Simulation summary

formula	system	functional	remark	result
gaseous GaMe2(NEtMe)	name: (ethylmethylamido)dimethylgallium	binary-encounter-Bethe (BEB) theory on Hartree-Fock orbitals with an ωB97M-V threshold	not checked against measurements	electron-impact ionization rate coefficient (Maxwellian electrons, kT = 2 eV) 6.3e-16 m³/s; electron-impact ionization rate coefficient (Maxwellian electrons, kT = 3 eV) 4.2e-15 m³/s; electron-impact ionization rate coefficient (Maxwellian electrons, kT = 5 eV) 2.5e-14 m³/s; electron-impact ionization rate coefficient (Maxwellian electrons, kT = 10 eV) 1.3e-13 m³/s
Al(CH3)3 adsorbed on Ru(0001) precovered with 13.8 Al per nm²	1.02 nm² cell	rev-vdW-DF2	an adsorbed state may be short-lived	net Bader charge on the adsorbate -0.17 e; work function change on adsorption 0.20 eV; highest harmonic wavenumber of the adsorbate 3004 cm-1
F-loss channel forming HfHF⁻ in DEA to gaseous HfHF2	-	ωB97M-V//ωB97X-D3(BJ)	not checked against measurements	thermochemical threshold energy at 0 K 6.30 eV
regular germanium-germanium bond close to the Ge(001)/nitrided GeO2 interface	1.1 Å into the Ge from interface 2, total charge 0, reaction: among the atoms of Ge-Ge + HF, a step that breaks Ge-Ge and F-H and forms Ge-H, Ge-H and Ge-F	HSE06 + transition-state theory with a kT/h prefactor	one path at one site in one model; a more direct path may be much lower; not checked against measurements	log10 of the zero-point-corrected forward rate per second (at 125 °C) -9.4; log10 of the zero-point-corrected forward rate per second (at 400 °C) 0.0; log10 of the zero-point-corrected reverse rate per second (at 125 °C) -0.8; log10 of the zero-point-corrected reverse rate per second (at 400 °C) 5.1